Crystal; Case; Functional; Remark; E_tot w.r.t. the polar form [meV per 4-atom cell]
single layer PbGeTe₂ of SnS type (upper: Ge and Te, lower: Pb and Te); diagonally polarized form, fully relaxed; DFT (LDA); not checked against measurements; 8.13
single-layer SnSe with the SnS-type structure; at +1% biaxial strain, in a form that is relaxed from a start with the two planes slid opposite ways, and the metals close together between the chalcogens, on the polar form's lattice; DFT (LDA); not checked against measurements; 337.98
single layer SiGeTe₂ of SnS type (upper: Si and Te, lower: Ge and Te); zigzag-polarized form, at the polar phase's lattice; DFT (LDA); "not checked against measurements; the gap closes, so it's sensitive to the k-mesh"; 12.03
single layer SnGeS₂ of SnS type (upper: Ge and S, lower: Sn and S); paraelectric reference structure, own optimized lattice constants; DFT-PBEsol; not checked against measurements; 57.43